Simulation summary

compound	space group	system	functional	remark	result
GaAl7N8	No. 8	As at the N position, ordered alloy, Wyckoff position 2a, neighbors: 3 Al + 1 Ga, mean distance 1.91 Å	DFT-HSE06	a further charge may be stable	lowest stable charge 0.00 e
gas-phase reaction Te(SH)2 → Te(SH) + SH	-	-	a collision-limit estimate on CCSD(T)//PBE0-D3(BJ)	not checked against measurements	log10 of an upper bound on the high-pressure rate constant in s⁻¹ (200 °C) -6.0; log10 of an upper bound on the high-pressure rate constant in s⁻¹ (300 °C) -1.9; log10 of an upper bound on the high-pressure rate constant in s⁻¹ (400 °C) 0.9
o-Hf0.5Zr0.5O2(100)/a-SiO2 heterostructure	-	O atom (bonded to 2 Hf at 2.13 to 2.22 Å and 2 Zr at 2.20 to 2.26 Å; 4.9 Å from the defect's centre; 2.4 Å into the orthorhombic Hf0.5Zr0.5O2 from the interface) at an O vacancy (charge 0; 2.1 Å into the amorphous SiO2 from the interface) in a stack	HSE06 ΔSCF	atoms' shifts narrowly missed their lab check; one small model of the interface; the alloy is an ordered stand-in	core-level O 1s binding-energy shift (relative to the mean line inside the orthorhombic Hf0.5Zr0.5O2 without the defect) 0.27 eV
AlH2(N(CH3)2) adsorbate on the Al/Ni-terminated (110) surface of NiAl	-	-	r2SCAN+rVV10//rev-vdW-DF2	the same calculation in rev-vdW-DF2 missed its lab check	adsorption energy (negative if bound) -2.78 eV; formation energy (against Al(s), CH4(g), NH3(g) and H2(g)) -0.03 eV
InGaZnO4 (amorphous, low density, 4.75 g/cm³)	-	O atom (bonded to 1 In and 2 Ga at 1.84 to 2.18 Å), pristine, quenched model 2	HSE06 on r2SCAN geometries	such values missed their lab check; a learned potential made the glass	quadrupole coupling C_Q of ¹⁷O 4.26 MHz
single copper adatom on W(110) whose surface layer is a quarter Ag	-	-	transition-state theory on PBEsol with r2SCAN+rVV10's prefactor	not checked against measurements; the added element's arrangement is assumed	rate per path of hopping in the easiest direction (25 °C) 4.9 s⁻¹; rate per path of hopping in the easiest direction (100 °C) 1100 s⁻¹; rate per path of hopping in the easiest direction (250 °C) 500000 s⁻¹; rate per path of hopping in the easiest direction (400 °C) 1.5e+07 s⁻¹
alpha-aluminium oxide	-	Mo at the Al position, +3 charge state, 1 × 10²⁰ defects per cm³, excluding phonon scattering by free carriers	HSE06 (partly with r2SCAN force constants) + T-matrix and Boltzmann transport	the same calculation in r2SCAN missed its lab check on dopants that give free carriers; the defect's scattering is probably a little low	mean phonon-defect scattering rate (2 THz) 2.8 ns⁻¹; mean phonon-defect scattering rate (3 THz) 32 ns⁻¹; mean phonon-defect scattering rate (4 THz) 360 ns⁻¹; mean phonon-defect scattering rate (6 THz) 190 ns⁻¹; mean phonon-defect scattering rate (8 THz) 210 ns⁻¹; mean phonon-defect scattering rate (12 THz) 200 ns⁻¹
Si(100)-(2×1) with every dimer capped by one OH and one H, the OH groups aligned on one side of the row	-	C atom (in a molecule with no bond to the surface; bonded to H and 2 C; one of 5 alike) of intact adsorbed aniline, at a coverage of 0.85/nm²	r2SCAN on r2SCAN+rVV10 geometries	-	Bader charge of C (ground state) -0.17 e; Bader charge of C (with the core hole, counting its charge) -1.26 e; adsorbate's gain of Bader electrons with the core hole (which overstates the charge transfer) 0.07; range of the initial-state C 1s shifts over the like atoms (highest less lowest) 0.23 eV
gas-phase dissociative ionization e⁻ + TiCl2(NMe2)2 → TiCl(NMe2)2 + Cl⁺ + 2 e⁻	-	-	ωB97M-V//ωB97X-D3(BJ)	not checked against measurements	thermochemical threshold energy at 0 K 17.36 eV
CaSi	Cmcm	interstitial Si	r2SCAN + transition-state theory with r2SCAN vibrations	this method missed its lab check on diffusion in compounds; a lower path may exist; uses lower magnetic states in which it wasn't relaxed	log10 of the defect's own diffusion coefficient in cm²/s at 300 °C (along c) -5.4
bixbyite indium sesquioxide	-	N–vacancy defect pair (N_O–V_In), charge +4, C1 symmetry, local vibrational mode: the 3rd highest of 6 found about its light atoms, mainly a stretch of O-N	PBEsol at r2SCAN's lattice	its lab check passed, but had no case like this; further local modes may be missing	harmonic wavenumber 1025 cm-1
gas-phase reaction SeH(NHtBu) → SeH + NHtBu	-	-	ωB97M-V//PBE0-D3(BJ)	not checked against measurements	bond dissociation enthalpy at 298 K 218.6 kJ/mol; Gibbs energy of reaction at 298 K and 1 bar 171 kJ/mol; Gibbs energy of reaction at 500 K and 1 bar 138 kJ/mol; Gibbs energy of reaction at 700 K and 1 bar 105 kJ/mol
MoO2(CH3)F* fragmentation step giving MoO2F* + CH3* on an Mo(110) slab	-	-	harmonic transition-state theory on r2SCAN+rVV10//rev-vdW-DF2	the same calculation in rev-vdW-DF2 missed its lab check on barriers	log10 of the forward rate constant in s⁻¹ (200 °C) 10.8; log10 of the forward rate constant in s⁻¹ (300 °C) 11.2; log10 of the forward rate constant in s⁻¹ (400 °C) 11.5; log10 of the backward rate constant in s⁻¹ (300 °C, per site at unit coverages) 5.2
pseudomorphic Rh on Ni(100)	-	-	DFT-PBEsol	the same calculation in r2SCAN+rVV10 missed its lab check on wetting	energy per atom to add monolayer 1 from the unstrained bulk metal (negative if it wets) 0.26 eV; energy per atom to add monolayer 2 from the unstrained bulk metal 0.45 eV; change in surface energy from the first monolayer, against the bulk metal 0.71 J/m²; binding energy per atom of the first monolayer against free atoms (positive if bound) 6.41 eV
gas-phase reaction Ru(tmm)(CO)3 → Ru(tmm)(CO)2 + CO	-	tmm: trimethylenemethane	r2SCAN+rVV10//PBE0-D3(BJ)	the same calculation in ωB97M-V missed its lab check	reaction enthalpy at 298 K 204.8 kJ/mol
V_O + F near the interface of a-SiO2 on a-InGaZnO4	-	z = 2.2 Å into amorphous InGaZnO4, with z = 0 at interface 1	DFT-r2SCAN	one site in one model; a lower structure may be missing; not checked against measurements	passivation reaction energy (negative if exothermic) exchanging atoms with F2 molecules (Fermi level at mid-gap of amorphous InGaZnO4) -4.00 eV; passivation reaction energy (negative if exothermic) from HF, releasing 1/2 H2 (Fermi level at mid-gap of amorphous InGaZnO4) -1.18 eV
dissociative electron capture by Ni(PF3)2 in the gas phase giving Ni(PF3) + PF3⁻	-	-	PBE0-D3(BJ)//ωB97X-D3(BJ)	not checked against measurements	thermochemical threshold energy at 0 K 1.89 eV
conversion of adsorbed Al(CH3)2Cl2 and adsorbed RuCl(CO)3 into adsorbed Ru(CH3)Cl(CO)3 and adsorbed Al(CH3)Cl2 on Al-terminated RuAl(100)	-	-	RPBE//rev-vdW-DF2	-	activation barrier from the separately adsorbed reactants 1.89 eV
a-HfO2 (6.7 OH/nm²)	-	surface Hf atom (bonded to 6 O, and to N of the adsorbate; 3.0 Å below the adsorbate-free surface's top heavy atom) beside the adsorbed product of the step O-H* + Hf(NMe2)4 → O-Hf(NMe2)3* + HNMe2, at a coverage of 0.84/nm²	r2SCAN on r2SCAN+rVV10 geometries	one small patch, and a learned potential made the glass; the product may have lower forms	Bader charge of Hf (ground state) 2.66 e; Bader charge of Hf (with the core hole, counting its charge) 2.78 e
am-SiO2 with a surface concentration of 4.1 Si-CH3 moieties per nm²	-	O atom (in OH; bonded to H, and to Si of the surface; donating an H bond to O) of reacted H2O2 (split into OH (on Si) and CH4O (with CH3 from the slab, with no bond to the surface)), at a coverage of 0.69/nm²	PBEsol ΔSCF on r2SCAN+rVV10 geometries	its lab check passed, but had no case like this; one small patch, and a learned potential made the glass; other products may be lower	core-level O 1s binding energy (from the vacuum level of the adsorbate-free surface, calibrated to one measured line) 536.95 eV; core-level O 1s binding-energy shift (relative to the substrate's own line) -0.36 eV
a-InGaZnO (In:Ga:Zn = 2:1:3)	-	O atom (bonded to 1 Ga and 3 Zn; to 1 Ga and 2 Zn without the defect; 3.55 Å from the defect) at an O vacancy (charge +2; the missing O was bonded to 1 In, 1 Ga and 2 Zn; nearest metals Zn at 1.8 Å, In at 2.1 Å, Zn at 2.5 Å, Ga at 2.7 Å and Zn at 3.1 Å)	LAK on r2SCAN geometries	such values missed their lab check; a learned potential made the glass; includes a lasting rearrangement of the glass	quadrupole coupling C_Q of ¹⁷O 2.39 MHz
e + CH2FCH2 → CH2 + CH2F+ + 2e (dissociative ionization, gas phase)	-	parent molecule: 2-fluoroethyl radical	PBE0-D3(BJ)//ωB97X-D3(BJ)	not checked against measurements	thermochemical threshold energy at 0 K 13.41 eV
zinc-blende SiGe	No. 216	Ga–H defect pair (Ga_Si–H_i), an ordered alloy, charge 0, Cs symmetry, local vibrational mode: the 2nd highest of 4 found about its light atoms, in a phonon gap	DFT-r2SCAN	less sure, as it changed much in a smaller cell	share of the mode's kinetic energy (on the defect's H) 0.29; share of the mode's kinetic energy (on a nearby Si, the highest in share of 3 such) 0.11; share of the mode's kinetic energy (on a nearby Si, the 2nd highest in share of 3 such) 0.08; share of the mode's kinetic energy (on a Ge 1.56 Å from the defect's H) 0.08; share of the mode's kinetic energy (on a nearby Si, the 3rd highest in share of 3 such) 0.08; share of the mode's kinetic energy (on a Ga 1.69 Å from the defect's H) 0.08
V_O in an m-HfO2(010) stack with W(110) electrodes on both sides and 5.6 excess O/nm²	-	1.9 angstrom from the electrode's outer atomic plane at interface no. 2, bonding partners 2 Hf and 1 W, 9.4×10¹³ per square centimetre	DFT-r2SCAN	one site in one model	number of Bader electrons that the electrode gains from the defect 0.83; shortest distance across the vacancy, W-Hf 3.22 Å
clean InP(001)-2×4 with mixed dimers	-	neutral N atom on P's site, 2.77 nm² cell	r2SCAN+rVV10	this method missed its lab check; includes a rearrangement of the surface	segregation energy from the seventh atomic layer to the top atomic layer (negative if favourable) 0.34 eV
aqueous reaction CH3COOH + In(OH)2(AsH2)(H2O) → In(OH)2(OC(O)(CH3))(H2O) + AsH3	-	pure water as a continuum only, non-dissociated solutes at 1 mol/L	ωB97M-V/SMD//B3LYP-D4	checked against only a few measurements	Gibbs energy of reaction at 25 °C 17.8 kJ/mol; electronic energy of reaction 19.0 kJ/mol
reaction of HF with SiH2(OH)–GeH3 (model compound for SiGe) that cleaves the Si–Ge linkage in aqueous solution	-	with 3 extra explicit water molecules and 1 M etchant, via an associative route	ωB97M-V/SMD//B3LYP-D4	this method missed its lab check; in ωB97M-V/SMD it lies below a neighboring minimum, so is no barrier from that side	Gibbs energy of the first transition state relative to the separated reactants (Si-F forms and 2 H transfers, 25 °C) 53.6 kJ/mol; Gibbs energy of the third transition state relative to the separated reactants (2 H transfers, 25 °C) 49.2 kJ/mol
TiOsSi	No. 46	DFT-r2SCAN optimised structure, c0 < a0 < b0	DFT-HSE06	-	ballistic conductance per area (across the (111) plane) 0.171 ×10¹⁵ S/m²
free-standing (001) slab of polar orthorhombic (Pca21) Hf0.5Zr0.5O2 with 6 cation layers	-	polar axis c, Hf and Zr in alternate planes, at +3% biaxial strain, bare, faces named by its polarization as cut	r2SCAN+rVV10	not checked against measurements; the film left that phase as it relaxed, and what it became depends on the search	mean bond length in cation layer 1 (counted from the polarization's positive face) 2.080 Å; mean bond length in cation layer 2 (counted from the polarization's positive face) 2.135 Å; mean bond length in cation layer 3 (counted from the polarization's positive face) 2.139 Å; mean bond length in cation layer 4 (counted from the polarization's positive face) 2.139 Å; mean bond length in cation layer 5 (counted from the polarization's positive face) 2.135 Å; mean bond length in cation layer 6 (counted from the polarization's positive face) 2.080 Å
WCl6 adsorbed on Si-terminated t-WSi2(112)	-	-	rev-vdW-DF2	this method missed its lab check; some starts fell apart, so it may be short-lived	adsorption energy (negative if bound) -2.27 eV; formation energy (against W(s), HCl(g) and H2(g)) -3.54 eV
splitting of the Ge-Ge bond by aqueous F⁻ in the GeH2F-GeH3 cluster representing germanium	-	explicit solvation by 3 extra waters, 1 molar etchant, direct channel, not via an adduct	LC-ωPBE-D3(BJ)/SMD//B3LYP-D4	this method missed its lab check; the change with temperature is unreliable; ωB97M-V's barriers for Ge and SiGe are far above those from measured etch rates	log10 of the Eyring rate per bond in s⁻¹ (80 °C, 1 mol/L of etchant) -10.1
organosilicate glass (SiCOH) with one methyl group to three Si (modelled as Si30C10O55H30)	-	one CH4 molecule, at one cell's bottleneck, centred 1.53 Å from the nearest atom of the undisturbed glass, closest contact H to H 2.12 Å, at the transition state	r2SCAN+rVV10	the glass is a bond-switching model; a lower path may be missing	Bader charge of the molecule 0.01 e; longest bond length in the molecule 1.090 Å; largest displacement of an atom of the glass 2.40 Å; strain energy of the glass 0.62 eV